{"compound": "LiNaAsPN4", "space_group": "I-4, No. 82", "system": "(100) surface plane, 7.4 Å film", "method": "PBEsol", "surface energy γ [J/m^2]": 1.97}